{"formula": "CoVO4", "sg": "Cmmm", "xc": "DFT-PBE", "longest distance from O to its first shell of neighbours [Å]": 1.902}
{"formula": "orthorhombic Si2As2O", "sg": "Cmc21", "case": "-1.5% biaxial strain parallel to (100)", "xc": "DFT-PBEsol", "longest distance from O to its first shell of neighbours [Å]": 1.674, "strain normal to the (100) plane [%]": 0.380}
{"formula": "ZrSi2O6", "sg": "C222", "case": "+4.5% biaxial strain in the (010) plane", "xc": "DFT-PBE", "longest distance from O to its first shell of neighbours [Å]": 1.659, "strain normal to the (010) plane [%]": -5.467}
{"formula": "Cd2Mn3O8", "sg": "C2/m", "case": "-3% biaxial strain in the (010) plane", "xc": "DFT (LDA)", "longest distance from O to its first shell of neighbours [Å]": 1.971, "strain normal to the (010) plane [%]": 2.615}